## bare Cu(111) slab, reaction RuO4 → RuO4* (between the inhibitors) at a full inhibitor layer of butylamine (bound by BuNH2 → C4H10N* + ½ H2; 6.1 per nm²), cell footprint 1.48 nm², gas pressure set to 10 Pa
transition-state theory on rev-vdW-DF2//r²SCAN+rVV10 results
remark: not checked against measurements; from a constrained structure, not a true saddle; the adsorbed precursor is ionized, so this holds only at about one per cell; the top may be a constrained point on the way into the layer; with estimated vibrations
log10 of the net rate per site in s⁻¹, ignoring competing reactions (150 °C): -13.3
log10 of the net rate per site in s⁻¹, ignoring competing reactions (250 °C): -10.6
log10 of the net rate per site in s⁻¹, ignoring competing reactions (350 °C): -8.8

## hydroxylated monoclinic ZrO2(-111), with 4.5 bridging OH per nm², reaction O-H* + MoO2Cl2 → O-MoO2Cl* + HCl at a full inhibitor layer of aniline (bound by aniline + OH* → C6H6N* + H2O; 2.3 per nm²), 1.33 nm² cell, gas at 10 Pa
transition-state theory on HSE06-D3(BJ)//r²SCAN+rVV10 results
remark: not checked against measurements; from a constrained structure, not a true saddle; the products lie above the transition state; the separated products may be too high; with estimated vibrations
log10 of the net rate per site in s⁻¹, ignoring competing reactions (250 °C): -2.7
log10 of the net rate per site in s⁻¹, ignoring competing reactions (400 °C): 0.9
log10 of the net rate per site in s⁻¹, ignoring competing reactions (550 °C): 2.2